First-principles data

Crystal, Space group, System, Method, Remark, ΔEf [eV]
Hf3Ta2NbN6, "P3m1, no. 156", "neutral vacancy on the niobium sublattice, 48-atom supercell, referenced to the pure elements", hybrid DFT (HSE06), doubtful: it includes the strain energy of another functional's geometry, 3.33
PdZn5, P-62m, "neutral Zn vacancy (next to 2 Pd and 10 Zn), 36-atom cell, Pd-rich", DFT (r2SCAN), -, 0.51
actinium oxychloride, "P4/nmm, no. 129", "neutral vacancy on the oxygen sublattice, 24-atom supercell, referenced to the pure elements", DFT-PBEsol, -, 6.69
Zr4CoGa, "P4/mcc, no. 124", "neutral gallium on the cobalt site, 24-atom supercell, referenced to the pure elements", DFT (LDA), doubtful: it includes the strain energy of another functional's geometry, -0.75
ordered In0.75Ga0.25As, "P3m1, no. 156", "neutral gallium on the indium site (site 2 of 3), 32-atom supercell, referenced to the pure elements", DFT-PBEsol, -, -0.16
V3Zn2N, P4132, "neutral Zn vacancy, 24-atom cell, from the pure elements", DFT-PBEsol, -, 2.19
CaMg6Cu6, "P6/mmm, no. 191", "neutral calcium on the magnesium site (14-fold site), 39-atom supercell, referenced to the pure elements", PET-MAD-S 1.6 (machine-learned potential), -, 0.32
VPd2Au2, "I4/mmm, no. 139", "neutral vanadium on the gold site, 25-atom supercell, referenced to the pure elements", DFT-PBEsol, -, 0.10
CaAuAl, "P31m, no. 157", "neutral gold on the calcium site, 27-atom supercell, referenced to the pure elements", hybrid DFT (HSE06), doubtful: it includes the strain energy of another functional's geometry, 1.27
ordered Sr0.25Ca0.75Ag, "Pmm2, no. 25", "neutral vacancy on the silver sublattice (next to 2 Ag, 5 Ca and 2 Sr), 32-atom supercell, referenced to the pure elements", DFT (r2SCAN), -, 0.79
In4P2AsSb, "P-4m2, no. 115", "neutral arsenic on the phosphorus site, 32-atom supercell, referenced to the pure elements", hybrid DFT (HSE06), -, -0.11
MnZn2WO6, "R3, no. 146", "neutral fluorine interstitial, 40-atom supercell, referenced to the pure elements", MS1, not the ground state; doubtful: it includes the strain energy of another functional's geometry, -1.12
Ta5C2N3, "Cm, no. 8", "neutral vacancy on the tantalum sublattice (site 1 of 5), 30-atom supercell, referenced to the pure elements", DFT (r2SCAN), -, 3.83
MnMoP2, "P63/mmc, no. 194", "neutral vacancy on the molybdenum sublattice, 32-atom supercell, referenced to the pure elements", DFT-PBEsol, -, 3.20
MnSnSb2O8, "Cmmm, no. 65", "neutral vacancy on the oxygen sublattice (next to 1 Mn, 1 Sb and 1 Sn), 24-atom supercell, referenced to the pure elements", WC, not the ground state; doubtful: it includes the strain energy of another functional's geometry, 2.95
TiTa3Co7Cu, P3m1, "neutral Co vacancy (next to 6 Co), 36-atom cell, from the pure elements", DFT-PBEsol, -, 2.14
MgLa14Bi, "P4/mmm, no. 123", "neutral vacancy on the lanthanum sublattice (site 2 of 5), 32-atom supercell, referenced to the pure elements", hybrid DFT (HSE06), doubtful: it includes the strain energy of another functional's geometry, 1.38
Sr2Ag2ZrS5, "C2/m, no. 12", "neutral vacancy on the silver sublattice, 30-atom supercell, referenced to the pure elements", rev-vdW-DF2, -, 0.73
ordered GaTe0.375Se0.625, "Cm, no. 8", "neutral vacancy on the selenium sublattice (site 3 of 5), 32-atom supercell, referenced to the pure elements", r²SCAN+D3(BJ)+SOC, doubtful: it includes the strain energy of another functional's geometry, 3.40
La2Ag3Zn4In, "P-4m2, no. 115", "neutral lanthanum on the silver site (4-fold site), 30-atom supercell, referenced to the pure elements", BEEF-vdW, doubtful: it includes the strain energy of another functional's geometry, 1.11
HfZrPtTe6, "P3m1, no. 156", "neutral vacancy on the tellurium sublattice (site 5 of 6), 36-atom supercell, referenced to the pure elements", MS-PBEl, doubtful: it includes the strain energy of another functional's geometry, 1.59
TaPt3Se6Te2, P3m1, "neutral Se vacancy (site 1 of 6), 36-atom cell, from the pure elements", HSE06+D3(BJ), doubtful: it includes the strain energy of another functional's geometry, 2.82
Hf5Sn4, P63/mcm, "neutral Sn vacancy (8-fold site), 36-atom cell, Hf-rich", hybrid DFT (HSE06), doubtful: it includes the strain energy of another functional's geometry, -0.24
Y4Rh3Pt, P4/mmm, "neutral Rh vacancy (site 3 of 3), 32-atom cell, from the pure elements", hybrid DFT (HSE06), doubtful: it includes the strain energy of another functional's geometry, 1.81